First-principles data

At the PBEsol ΔSCF on r²SCAN+rVV10 geometries level, a surface Mo atom (bonded to 10 Mo, and to Cl of the adsorbate; level with the adsorbate-free surface's top heavy atom; one of 5 alike) beside the adsorbed product of the step TiCl4 → TiCl3* + Cl* on bare Mo(110) (coverage 0.89 per nm²) (remark: its lab check passed, but had no case like this; the product may have lower forms) shows a BE(Mo 3d5/2) relative to the Fermi edge with single-line experimental calibration of 227.74 eV and a Mo 3d5/2 chemical shift referenced to the substrate's own Mo 3d5/2 line of -0.16 eV.

According to B2GP-PLYP-D3(BJ)//ωB97X-D3(BJ), the gas-phase dissociative ionization e⁻ + Ir(acac)2 → Ir(acac) + acac⁺ (rearranged) + 2 e⁻ (acac: acetylacetonato) (remark: not checked against measurements) has a 0 K thermochemical limit for the reaction of 13.45 eV.

At the binary-encounter-Bethe (BEB) theory on Hartree-Fock orbitals with an ωB97M-V threshold level, gaseous SiCl2(SMe) (name: dichloro(methanethiolato)silicon) (remark: not checked against measurements) shows a total electron-impact ionization cross section at 70 eV of 15.3 Å², a total electron-impact ionization cross section at 100 eV of 14.5 Å², a total electron-impact ionization cross section at 200 eV of 11.1 Å², a total electron-impact ionization cross section at 500 eV of 6.31 Å² and a total electron-impact ionization cross section at 1000 eV of 3.77 Å².

At the r²SCAN+rVV10 level, the reaction O-H* + Mo(NMe2)4 → O-Mo(NMe2)3* + HNMe2 (Mo(NMe2)4 = tetrakis(dimethylamido)molybdenum) at a full inhibitor layer of (dimethylamino)trimethylsilane (bound by SiMe3(NMe2) + H* → SiC3H9* + C2H7N; 2.7 per nm²) on non-crystalline Al2O3 with 7.2 surface OH groups per square nanometer (cell footprint 1.11 nm²) (remark: not checked against measurements; one patch of a glass that a learned potential made; the slab has a lower form) shows a transition-state energy referenced to the reactants at infinite separation of 1.68 eV, an activation energy Ea referenced to the adsorbed state of 2.34 eV, a change in transition-state energy due to the inhibitor (inhibited − uninhibited, most favorable site on each) of 2.83 eV, a final-state energy with products adsorbed, relative to reactants at infinite separation of 1.18 eV and an E(separated products) − E(separated reactants) of 1.81 eV.

At the HSE06 level, a vacancy of In in bixbyite In2O3 [Ia-3] (on the In site with 6 O neighbours at a mean 2.19 Å, net spin 2 μB at charge +1 and 1 μB at charge 0) (remark: the same atoms are lower as another defect; the carrier changes its orbital on the way; the host also self-traps holes; from an extrapolated curve; such barriers missed their lab check, and real ones can be far lower) shows a classical barrier for hole capture at charge state 0 (configuration-coordinate diagram) of 0.00 eV.

At the HSE06-D3(BJ)//r²SCAN+rVV10 level, the reaction Si2H6(g) + Cl* → SiH3* + SiH3Cl(g) (exchange with a surface group; the two bonds swap partners) at a surface Ge atom next to Ge on Cl/Si(001)-(2×1) (cell cross-section 2.36 nm² parallel to the surface) (remark: not checked against measurements) shows an Ea (relative to the adsorbed state) of 2.08 eV, an apparent barrier referenced to separated reactants of 1.79 eV and a reverse activation energy from the adsorbed products of 2.47 eV.

At the LAK on r²SCAN geometries level, an O atom (neighbours Ga at 1.87 Å (which has 4 O), Ga at 2.04 Å (4 O), In at 2.16 Å (4 O); 1.81 Å from the defect) at an O vacancy (charge +2; the missing O was bonded to 3 In and 1 Ga; nearest metals Ga at 2.1 Å, In at 2.3 Å, In at 2.6 Å, In at 2.6 Å and Ga at 3.3 Å) in InGaZnO4 (amorphous, low density, 5.53 g/cm³) (remark: such values missed their lab check; a learned potential made the glass; includes a lasting rearrangement of the glass) shows a nuclear quadrupole coupling constant C_Q of ¹⁷O of 5.94 MHz and an asymmetry parameter of the nuclear quadrupole interaction of 0.45.

According to ωB97M-V without VV10//ωB97X-D3(BJ), gaseous AsF2 (name: arsenic difluoride) (remark: not checked against measurements) has an isotropic static electronic polarizability of 4.48 Å³.

At the r2SCAN level, an O atom (bonded to 3 In and 1 Ga; 3.92 Å from the defect) at an O vacancy (charge 0; the missing O was bonded to 1 In and 3 Ga; nearest metals Ga at 1.4 Å, Ga at 1.5 Å, Ga at 2.4 Å, In at 2.4 Å and Ga at 3.2 Å) in amorphous phase of In-Ga-Zn-O with 1:3:2 cation stoichiometry (remark: not checked against measurements; a learned potential made the glass; with the core hole its sign may differ) shows an initial-state contribution to the O 1s binding energy shift from the average over O atoms in the defect-free film of 0.09 eV and an O 1s BE shift (initial state only, same atom, defective minus pristine) of -0.11 eV.

At the PBEsol level, the band of the in-plane vibration of H bonded to three Ru (4 modes per cell) at the reacting site after the step H2 → H* + H* (H2 dissociates at a bond to H) on clean (0001) surface of ruthenium (cell covering 1.0 square nanometres) (remark: not checked against measurements; the product may have lower forms) shows an infrared intensity per cell for polarization perpendicular to the surface of 0.0 km/mol.

At the r²SCAN+rVV10 level, a substrate-free film of 6 cation layers cut parallel to (10-10) from a wurtzite-type ZnO crystal (P63mc) (2×1 surface unit cell, area 34 Å², NH3 adsorbed on both sides, 1 on each) (remark: not checked against measurements) shows a mid-film polar off-centering as a proportion of bulk, measured along the bulk off-centering direction of 100 %, a magnitude of the in-plane relative cation–anion displacement in the middle of the slab of 0.627 Å and a mid-film cation–anion polar displacement (out-of-plane magnitude) of 0.002 Å.

According to PBE0-D3(BJ)//ωB97X-D3(BJ), gaseous MoCl2(NCMe)2⁺ (quartet, cation of: bis(acetonitrile)dichloromolybdenum) has a doublet-state electronic energy with respect to the quartet state of 0.33 eV.